{"compound": "Pb5CdTe6", "space_group": "C2/m", "system": "+1% uniaxial deformation along [100]", "method": "GFN1-xTB (tight binding)", "elastic strain energy [meV per atom]": 0.471, "uniaxial stress (tension positive) [GPa]": 0.438}
{"compound": "Ge3Si3N8", "space_group": "Pm", "system": "(001) biaxial strain, ε = +0.8%", "method": "GGA-PBE", "elastic strain energy [meV per atom]": 1.685, "mean in-plane normal stress in the tension-positive convention [GPa]": 3.031}